Within HSE12s, the (010) surface of VMo3 [Immm] (6.5 Å film) (remark: doubtful) is found to have a density of states within about 0.2 eV of the Fermi energy of 0.820 states/eV per atom. monoclinic Mg8Sn2Se5STe4 [Pm] was studied in HSE03 (remark: doubtful: it includes the strain energy of another functional's geometry), where its enthalpy of mixing ΔH_mix from the R3m end members Mg4SnS3Te2 and Mg4SnSe3Te2 equals 1.024 meV atom⁻¹. Within PET-OMat-S (machine-learned potential), rhombohedral magnesium manganese indium selenide MgMnIn4Se8 [R3m] is found to have a Hill shear modulus of 16.90 GPa, an aggregate Young's modulus Y (VRH) of 45.53 GPa, a C11 of 83.71 GPa, a C12 of 38.73 GPa, a C13 of 30.77 GPa and a C33 of 80.14 GPa. An In-on-Al substitution in tetragonal silver zinc aluminum telluride AgZn2AlTe4 [I-42m] (1 in 4) was studied in GGA-PBEsol, where its substitution energy E_sub equals 0.4 eV. PtNiCuAl3 [P3m1] was studied in r2SCAN+SOC, where its density of states within about 0.4 eV of the Fermi energy equals 0.257 states/eV per atom. The (100) surface of InAlS2 [I4/mcm] (7.8 Å film) was studied in HSE, where its ionization potential (IP) equals 5.3 eV. Within r²SCAN, rhombohedral Mg3CdPdPtCu6 [R3m] is found to have a theoretical density of 8.113 g/cm3, an average nearest-neighbour interatomic distance of 2.601 Å, an a of 4.879 Å, a lattice parameter c of 25.86 Å, an average nearest-neighbor distance around Mg (CN = 16) of 2.972 Å and an average nearest-neighbor distance around Cd (CN = 16) of 2.975 Å. tetragonal calcium rhodium germanide CaRh2Ge2 [P4/nmm] was studied in HISS, where its density of states within about 0.4 eV of the Fermi energy equals 0.346 states/eV per atom. the (010) monoclinic KHO surface [P2_1/c] (5.9 Å film) was studied in r2SCAN+rVV10, where its electron affinity equals 0.6 eV. Within r2SCANh, monoclinic Zn2ZrTiSn2O10 [Cm] (remark: doubtful: it includes the strain energy of another functional's geometry) is found to have an enthalpy of mixing ΔH_mix from the Cm end members Zn2ZrTi3O10 and Zn2ZrSn3O10 of 17.36 meV atom⁻¹. Within GGA-PBEsol, the (010) monoclinic magnesium beryllium selenide MgBeSe2 surface [Cm] (3.8 Å film) is found to have an electron affinity of 3.0 eV. The (010) surface of VCoGe [Pnma] (3.6 Å film) was studied in HSE, where its density of states within about 0.2 eV of the Fermi energy equals 0.607 states/eV per atom.